{"compound": "Sc2In3 intermetallic", "space_group": "Fdd2", "method": "r2SCAN meta-GGA", "remark": "metallic, and in good metals electrons carry most of the heat", "bulk over shear modulus": 2.03, "longitudinal sound speed [km/s]": 4.30, "transverse sound speed [km/s]": 2.34, "mean sound speed [km/s]": 2.61, "Debye temperature [K]": 274, "minimum lattice thermal conductivity [W/(m K)]": 0.62}